Computed values

Within DFT-PBEsol, a Pt-on-Ag substitution (PtAg) (site 2 of 8) in Ag8CuIn5 (space group P3m1) (12.5% Pt) is found to have a D(E) averaged from about 0.4 eV below to about 0.4 eV above E_F of 0.342 states/eV per atom.